Simulation summary

When Ga at the Σ17 (410)[001] symmetric tilt grain boundary in fcc Cu (substituting on the most open Cu site, one solute atom per 0.79 nm²) is calculated with r2SCAN meta-GGA (remark: this method missed its lab check), the segregation energy from a substitutional site in bulk Cu (negative if bound) is -0.15 eV.